| crystal | space group | method | effective mass of electrons [m0] |
|---|---|---|---|
| tetragonal ordered Ba0.5Sr0.5TiO3 | P4/mmm | DFT-PBEsol | 0.54 |